Calculated properties

HSE06 run on TiMnSr3O7 in Cmcm, no. 63 finished: theoretical least direct gap = 3.14 eV
r2SCAN run on ThPd3 in Pm-3m, (211) surface finished: surface energy = 1.3 J/m2
r2SCAN+rVV10 run on Cd5Te4Se(11-20) surface in R3m, no. 160 finished: ionization energy = 5.6 eV
G0W0 from HSE06 (with r2SCAN's spin-orbit coupling added) run on Bi2Ca4O in I4/mmm, no. 139, start: HSE06 finished: least direct gap by G0W0 from HSE06 with spin-orbit coupling = 1.78 eV, excess of the least direct gap over the band gap by G0W0 from HSE06 with spin-orbit coupling = 0.26 eV